First-principles data

We ran r2SCAN on orthorhombic Y2O2(CO3) [Cmcm] and found that its total magnetic moment per atom is 0.0 Bohr magnetons per atom. When (NH4)2KMoF6 [Fm-3m] is calculated with r2SCAN (remark: the magnetic order is undecided), the total magnetic moment per atom is 0.2 Bohr magnetons per atom. We ran PBE on monoclinic B4CN4 [Cm] and found that its total magnetic moment per atom is 0.0 Bohr magnetons per atom. When tetragonal PtBr2 [I4_1/a] is calculated with r2SCAN+rVV10, the total magnetic moment per atom is 0.0 Bohr magnetons per atom.